First-principles data

We ran DFT-r2SCAN on Ba3Pd2Ga2 [Immm] and found that its compression modulus is 35 GPa.
When Cs2S2O3·H2O [C2/m] is calculated with DFT-r2SCAN, the compression modulus is 20 GPa.
We ran DFT-r2SCAN on ordered Zr<sub>0.5</sub>Ti<sub>0.5</sub>Mn [#123] and found that its compression modulus is 78 GPa.
When CoZr<sub>6</sub>Sb<sub>2</sub> [#189] is calculated with DFT-r2SCAN, the compression modulus is 122 GPa.
When MnCaTe<sub>2</sub> [#164] is calculated with r²SCAN+rVV10, the compression modulus is 48 GPa.
When RhSi<sub>2</sub> [#64] is calculated with DFT-r2SCAN, the compression modulus is 188 GPa.
We ran DFT-r2SCAN on In<sub>2</sub>Au<sub>4</sub>Rb [#140] and found that its compression modulus is 64 GPa.
When neodymium tungstate [#15] is calculated with DFT-r2SCAN, the compression modulus is 70 GPa.
When SnPt<sub>2</sub>Mg<sub>3</sub>Ca<sub>2</sub> [#8] is calculated with DFT-r2SCAN, the compression modulus is 59 GPa.
When SnPdGdLi [#216] is calculated with DFT-r2SCAN, the compression modulus is 87 GPa.
When UO2Br [Cmcm] is calculated with r²SCAN+rVV10, the compression modulus is 51 GPa.
When Pd<sub>5</sub>Sc<sub>4</sub>Ca [#123] is calculated with DFT-r2SCAN, the compression modulus is 100 GPa.